Within PBE+D3, the (110) surface of KTl2Bi (Fm-3m) (5.8 Å film) (remark: doubtful) is found to have a WF of 2.98 eV.
GaInNSb (P3m1, no. 156) was studied in GGA-PBEsol, where its a equals 3.865 angstrom, its cell parameter along the c axis equals 6.603 angstrom, its volumetric mass density equals 6.227 g/cm3, its mean nearest-neighbor separation equals 2.183 angstrom and its minimum distance between any two atoms equals 1.935 angstrom.
Within LDA, the (11-20) surface plane of Al2Ga2PAs3 (R3m, no. 160) (7.9 Å film) is found to have a surface energy per unit area of 0.87 J/m².
Within GGA-PBE, NaCuCl2 (P3m1) is found to have a shear modulus (VRH average) of 3.17 GPa, a VRH Young's modulus of 9.16 GPa, a stiffness matrix element C11 of 36.08 GPa, a stiffness matrix element C12 of 23.42 GPa, a stiffness matrix element C13 of 19.53 GPa and a stiffness matrix element C33 of 48.90 GPa.
Within GGA-PBEsol, the (10-10) surface plane of WTiGe (P-62m, no. 189) (18.2 Å film) is found to have a WF of 4.37 eV.
Within AM05, a 2D slab of TiHfS2Se2 is found to have a theoretical highest occupied to lowest unoccupied eigenvalue gap of 0.153 eV.
V_Ga^{0} (site 1 of 3) in Ga3In3As5Sb (P3m1, no. 156) (36-atom cell) was studied in GGA-PBEsol, where its maximum site-projected spin moment equals 0.116 μB.
Within GGA-PBEsol, In_i^{0} in Ga2InN3 (P3m1, no. 156) (36-atom cell, from the pure elements) is found to have an E_form of 6.64 eV.
Within SevenNet-l3i5 (machine-learned potential), Al3GaO6 (R3, no. 146) is found to have a formation energy from the elements of -2.71 eV/atom.
P_Se in SnPbSSe (P3m1, no. 156) (1 in 9) was studied in PET-OMat-S (machine-learned potential) (remark: doubtful: it includes the strain energy of another functional's geometry), where its ΔE_sub equals 1.35 eV.
Ga substituting for Sn (next to 4 S and 2 Se) in Sn2S3Se (Ima2) (1 in 8) was studied in r2SCAN+rVV10 (remark: doubtful: it includes the strain energy of another functional's geometry), where its ΔE_sub equals 0.75 eV.
Sb substituting for Si in WSiGe (Cmmm) (1 in 12) was studied in GGA-PBE (remark: doubtful: it includes the strain energy of another functional's geometry), where its ΔE_sub equals 2.31 eV.